DFT results

| formula | space group | system | expt. | method | remark | surface energy σ [J/m2] |
|---|---|---|---|---|---|---|
| CoPdSi2 | P21 | (001) surface, 13.8 Å film | - | DFT (PBEsol) | - | 1.46 |
| orthorhombic Pt3Ge2 | Cmcm, no. 63 | (100) face, 3.5-Å-thick slab | - | PET-OMAD-S (machine-learned potential) | - | 0.98 |
| rhombohedral RuCo | R-3m, no. 166 | (11-20) face, 5.2-Å-thick slab | - | SevenNet-0 (machine-learned potential) | not the ground state | 2.74 |
| K2NiF4-type Cs2AgF4 | I4/mmm, no. 139 | (001) face, 22.2-Å-thick slab | - | PET-MAD-S 1.6 (machine-learned potential) | - | 0.14 |
| monoclinic ordered In0.25Al0.75As | Cm, no. 8 | (010) face, 10.2-Å-thick slab | - | DFT (PBE) | doubtful: it includes the strain energy of another functional's geometry | 0.63 |
| rock-salt InN | Fm-3m | (001) surface, 11.6 Å film | - | MACE-MPA-0 (machine-learned potential) | - | 0.73 |
| 4H-silver | - | (0001) face, 16.3-Å-thick slab | Ag (Fm-3m): mean surface energy = 1.14 J/m² | r²SCAN+D3(BJ) | doubtful: it includes the strain energy of another functional's geometry | 1.28 |
| orthorhombic Ga3AsSb2 | Imm2, no. 44 | (100) face, 8.4-Å-thick slab | - | WC | doubtful: it includes the strain energy of another functional's geometry | 0.58 |
| orthorhombic ordered In0.5Ga0.5P | Pmn21, no. 31 | (100) face, 6.0-Å-thick slab | - | DFT (PBEsol) | - | 0.80 |
| orthorhombic In2AlPAs2 | Imm2, no. 44 | (010) face, 12.5-Å-thick slab | - | SCAN | doubtful: it includes the strain energy of another functional's geometry | 0.60 |
| Ta2Co | I4/mcm | (101) surface, 3.9 Å film | - | DFT (PBE) | - | 2.74 |
| rock-salt zirconium carbide | - | (110) face, 8.3-Å-thick slab | ZrC (Fm-3m): mean surface energy = 0.9 J/m² | DFT-LDA | doubtful: it includes the strain energy of another functional's geometry | 3.67 |
| trigonal NbMo2CN2 | P3m1, no. 156 | (11-20) face, 4.4-Å-thick slab | - | r2SCAN meta-GGA | doubtful: it includes the strain energy of another functional's geometry | 2.92 |
| rhombohedral TaAl | R-3m, no. 166 | (10-10) face, 4.2-Å-thick slab | - | PET-OMat-S (machine-learned potential) | - | 1.77 |
| orthorhombic ordered Zr0.5Ti0.5Si2 | F222, no. 22 | (110) face, 6.4-Å-thick slab | - | DFT (PBEsol) | - | 2.25 |
| cristobalite-type germanium dioxide | P41212, no. 92 | (001) face, 7.3-Å-thick slab | - | LAK | doubtful: it includes the strain energy of another functional's geometry | 1.68 |